Simulation summary

We ran transition-state theory on r2SCAN+rVV10 (no better than guessing on published processes) on the initial uptake of tetrakis(dimethylamido)zirconium after the inhibitor (dimethylamino)trimethylsilane (100 Pa; a layer with a one-molecule gap in each cell wherever it stays) on bare W(110) versus amorphous SiO2 with 4.1 OH per nm² (precursor at 10 Pa) (remark: this method missed its lab check on sticking probabilities; first steps on ideal surfaces, not a film's selectivity; one patch of a glass that a learned potential made; the slab has a lower form; this approach missed its lab check on selectivity; uptake on SiO2 is rough) and found that its log10[uptake rate on W(110) / uptake rate on SiO2] at 150 °C is 3.8 and its log10[uptake rate on W(110) / uptake rate on SiO2] at 250 °C is 4.8.